{"formula": "TiFePt3Ni3", "sg": "P-4m2", "xc": "EAM (force field)", "V/N [Å³/atom]": 12.9}
{"formula": "RuPtGeSi", "sg": "P21", "xc": "DFT (PBE)", "V/N [Å³/atom]": 15.6}
{"formula": "Co3Rh", "sg": "R-3m", "xc": "MACE-MPA-0 (machine-learned potential)", "remark": "without LO-TO splitting", "ω_max(Γ) [1/cm]": 236}
{"formula": "alpha-MnTe", "sg": "P63/mmc", "experiment": "formation enthalpy -111.3 kJ/mol, or -0.5768 eV/atom (NiAs type)", "xc": "RPBE", "formation energy [eV/atom]": -0.24}
{"formula": "YSc2N3", "sg": "P-3m1", "xc": "r²SCAN+rVV10", "calculated energy band gap [eV]": 0.36}
{"formula": "CoCuIn", "sg": "P63/mmc", "xc": "DFT (PBEsol)", "magnetization M [μ_B/atom]": 0.36}
{"formula": "NaIO2F2", "sg": "Cmcm", "case": "-1.2% biaxial strain in the (010) plane", "xc": "HSE06@PBE", "calculated energy band gap [eV]": 5.62}
{"formula": "SiGe5P8", "sg": "Pm", "xc": "revTPSS", "V/N [Å³/atom]": 22.8}
{"formula": "SiGe", "sg": "R-3m", "case": "+0.5% uniaxial strain along [0001]", "xc": "revPBE", "calculated E_g^dir [eV]": 1.014}
{"formula": "WMo2S6", "sg": "Cm", "case": "+3% biaxial strain in the (001) plane", "xc": "PBE0@PBE", "calculated energy band gap [eV]": 1.50}
{"formula": "VAl", "sg": "P4/mmm", "case": "on the lattice of TiAl", "xc": "DFT (PBE)", "magnetization M [μ_B/atom]": 0.00}
{"formula": "WRh3", "sg": "P63/mmc", "xc": "DFT (PBEsol)", "DOS within ~0.2 eV of E_F [states/eV per atom]": 0.731}